formula  symmetry  case  functional  theoretical energy band gap [eV]
MgGa2SiN4  I-42m  -  HSE  4.21
MoPd3  Pmm2  -  rev-vdW-DF2  0.00
BGe2Mo6  P-31m, #162  -  LDA  0.00
Cd4PbS4Se  R3m, #160  keeping the Cd4HgS4Se lattice  r2SCAN0+SOC  2.74
CsNO3 (cesium nitrate)  Pmmn, #59  -  HSE  5.22
Sc2CoIn intermetallic  P4/mmm, #123  (100) biaxial strain, ε = -1.5%  HSE  0.00
barium strontium hafnium oxide BaSr3Hf4O12  P4/mmm, #123  keeping the BaSr3Ti4O12 lattice  HSE12s  5.76
SrThBr6  R-3  +2% biaxial strain in the (0001) plane, other dimensions held  B1WC  5.48
MgLaZn2Cd intermetallic  I-4m2, #119  keeping the MgLaZn2In lattice  HISS  0.00
MgBiSbF12  P1  +1.5% biaxial strain in the (001) plane  HSE06+D3(BJ)  5.26
indium gallium aluminum arsenide In3Ga2AlAs6  Pmm2, #25  keeping the In3Ga2AlSb6 lattice  r²SCAN  0.00
BeHgSn2As4  I-42m  -  ωB97X  4.27